DFT-r2SCAN predicts that an O atom (bonded to 1 In, 2 Ga and 1 Zn; 3.56 Å from the defect) at an O vacancy holding two H (charge +2; as one H on metal and a hydroxyl; the missing O was bonded to 1 In, 1 Ga and 2 Zn; nearest metals Ga at 1.8 Å, In at 2.1 Å, Zn at 2.4 Å, Zn at 2.5 Å and In at 3.5 Å) in amorphous InGaZnO4 (cooled at 270 K/ps) (remark: not checked against measurements; a learned potential made the glass; without the cell's charged background, about 0.2 eV higher per unit of positive charge; with the core hole its sign may differ) has an O 1s XPS binding energy shift (initial-state approximation) referenced to the mean of all O sites in the defect-free film of 0.73 eV and an initial-state oxygen 1s core-electron binding energy minus that of the same atom without the defect of 0.32 eV.